compound, symmetry, system, method, result
α-quartz SiO2, -, pair made of a Sn substitutional on Si and a Sn substitutional on Si, PBE0, binding energy (positive if they attract) (Sn_Si(0) + Sn_Si(0) → Sn_Si–Sn_Si(0)) -0.19 eV
GeAsSe, "Pnna, No. 52", Cl substitutional on Se, r2SCAN+rVV10 with HSE06 band edges, emission width at 300 K (hole capture at charge 0) 0.40 eV